Simulation summary

LiBaAgGeS4 (I-4) / r2SCAN meta-GGA / maximum phonon wavenumber: 420 cm^-1 / highest zone-center longitudinal optical phonon frequency: 420 cm^-1 / ⟨ωph⟩: 196 cm^-1 / Debye characteristic temperature from the first moment of the phonon spectrum: 376 K / maximum phonon gap: 76 cm^-1 / ZPE: 36.4 meV atom⁻¹
gamma-TeO₂ (P2₁2₁2₁) / r2SCAN meta-GGA / maximum phonon wavenumber: 818 cm^-1 / highest zone-center longitudinal optical phonon frequency: 818 cm^-1 / ⟨ωph⟩: 332 cm^-1 / Debye characteristic temperature from the first moment of the phonon spectrum: 637 K / maximum phonon gap: 68 cm^-1 / ZPE: 61.8 meV atom⁻¹ [measured: TeO2 (amorphous): Debye temperature = 249 K (298 K, from elastic constants, sound velocity)]